Sb2Te3 in P-3m1, (01-13) surface, ending in Te over Sb by r2SCAN+rVV10 → outer atoms move out from slab middle (Te) -0.09 Å